Calculated properties

HSE06 gives orthorhombic Pa$_2$CHTe$_2$ (Ibam) a computed band gap of 0.42 eV. GW (G₀W₀@r²SCAN) predicts that orthorhombic lanthanum yttrium oxide has a computed band gap of 6.92 eV. G₀W₀@r²SCAN, plus r²SCAN's shift by spin-orbit coupling predicts that orthorhombic CsVO$_3$ (cesium metavanadate) (Pbcm) (r2SCAN-optimized structure) has a computed band gap of 5.45 eV. When it is measured, the optical gap is 3.4 eV (approximate absorption edge). G₀W₀@PBE predicts that orthorhombic NbCuK$_2$S$_4$ (Fddd) (structure relaxed with r2SCAN+rVV10) has a computed band gap of 3.48 eV.